crystal; space group; case; theory; remark; result
YZr5N6(010) surface; C2/m, monoclinic; 9.7 Å film; r2SCAN; -; "mean distance to the nearest neighbour 2.219 Å; distance between the film's outermost nuclei 8.065 Å; shortest distance between two atoms 2.139 Å"
CdZn3S3Se; P3m1, trigonal; Ga at the Cd position (next to 4 S), 1 in 8; SevenNet-l3i5 (machine-learned potential); -; substitution energy -0.15 eV
Zn2GaPN4; Pmn21, orthorhombic; -; HSE06; -; "density 5.607 g/cm³; mean distance to the nearest neighbour 1.776 Å; lattice constant a 6.080 Å; lattice constant b 5.495 Å; lattice constant c 5.097 Å; mean distance from Zn to its 4 nearest neighbours 2.026 Å"
SrAgP; P63/mmc, hexagonal; Cs at the Sr position, 1 in 18; r2SCAN+SOC; doubtful; substitution energy 2.33 eV